Calculated properties

DFT (r2SCAN) predicts that NiPbO3 [R-3] has a calculated E_g (direct) of 1.262 eV.
PBEsol+D3(BJ) gives Al₂CaC₂ [No. 164] (under 2 GPa pressure) a calculated E_g (direct) of 1.828 eV.
hybrid DFT (HSE06) gives CdCN2 [R-3m] a calculated E_g (direct) of 3.697 eV.
RS-DDH gives ordered Mg₀.₆Cd₀.₄O [No. 71] a calculated E_g (direct) of 3.923 eV.
DFT (r2SCAN) gives ordered Mg₀.₅Cd₀.₂₅Zn₀.₂₅Se [No. 115] (-1% (110) biaxial strain) a calculated E_g (direct) of 2.194 eV.
optB88-vdW gives Sr4CdSnP2As2 [Pm] a calculated E_g (direct) of 0.651 eV.
DFT (r2SCAN) predicts that Ba4Pd4Te3Se [Imm2] (+3% biaxial strain in the (010) plane, other dimensions held) (remark: doubtful: the gap is so narrow that the bands may be crossed or inverted) has a calculated E_g (direct) of 0.053 eV.
TASK predicts that sphalerite zinc selenide (+1.8% [110]/[001] shear strain) has a calculated E_g (direct) of 2.796 eV. When ZnSe (F-43m) is measured, the band gap is 2.7 eV (p-type).
DFT-PBEsol predicts that ordered Al₀.₂₅In₀.₇₅P₀.₅As₀.₂₅Sb₀.₂₅ [No. 1] has a calculated E_g (direct) of 0.469 eV.
SOGGA gives ordered Mg₀.₇₅Cd₀.₂₅O [No. 129] (keeping the Mg₃ZnO₄ lattice) a calculated E_g (direct) of 3.281 eV.
DFT (r2SCAN) gives K₅H₄F [No. 166] (+2.4% [0001]/[11-20] shear strain) a calculated E_g (direct) of 4.111 eV.
WC gives AuAgY₂Sr₂Se₂Te₄ [No. 38] a calculated E_g (direct) of 0.931 eV.